First-principles data

DFT-r2SCAN gives an Ag_Cu center in Sc8PdCu2 [C2/m] (dopant: Ag, 12.5%) a lattice constant a of 16.02 Å, a lattice constant b of 4.754 Å, a unit-cell parameter c of 6.338 Å, a mean distance between the dopant and its 9 nearest neighbours of 2.924 Å and a change in average atomic volume of 0.798 %.
mBEEF predicts that W2Mo5C7 [P-6m2] has a density of states within about 0.4 eV of the Fermi energy of 0.206 states/eV per atom.
HISS predicts that the (110) surface of Pb4CdS5 [I4] (12.9 Å film) has a calculated smallest direct gap of 2.250 eV.
DFT-PBEsol gives the (100) MoCo2Pt surface [I-4m2] (film 3.7 angstroms in thickness) a surface energy of 2.9 J/m2.
r2SCAN+SOC gives Li substituting for Ru in Ru2Al3 [I4/mmm] (1 in 18) a substitution energy E_sub of 1.4 eV.
DFT-PBEsol gives a neutral V_W center (next to 8 W) in NbW4Mo [P3m1] (36 atoms per supercell) a density of states within about 0.4 eV of the Fermi energy of 0.530 states/eV per atom.
AM05 predicts that the (110) ordered RuGe0.2Si0.8 surface [P4/mmm] (film 8.3 angstroms in thickness) has a work function φ of 4.8 eV.
DFT-r2SCAN predicts that Zn2CuAg [Imma] has a density of states within about 0.4 eV of the Fermi energy of 0.253 states/eV per atom.
rVV10 predicts that a Be_Ga center in beta-GaTe (dopant: Be, 6.25%) has a density of states within about 0.4 eV of the Fermi energy of 0.106 states/eV per atom.
DFT-r2SCAN predicts that a Sb_Bi center in Ba2In2Bi2P [C2/m] (1 out of 8) has a substitution energy E_sub of -0.1 eV.
DFT-HSE06 gives the (100) Cu8Se surface [I4/mmm] (film 3.9 angstroms in thickness) (remark: doubtful) a density of states within about 0.2 eV of the Fermi energy of 0.186 states/eV per atom.
DFT (LDA) gives La substituting for Ca (site 1 of 2) in Ca2Al3Si4 [P21] (1 in 8) (remark: doubtful: it includes the strain energy of another functional's geometry) a substitution energy E_sub of -0.5 eV.